With DFT-r2SCAN, we obtain for a Ga atom (bonded to 5 O at 1.86 to 2.06 Å) in amorphous InGaZnO4 cooled from the melt at 3 K/ps (defect-free, melt-quenched sample 7) (remark: such values missed their lab check; a learned potential made the glass) a C_Q(⁷¹Ga) of -10.5 MHz and an EFG asymmetry parameter η of 0.88.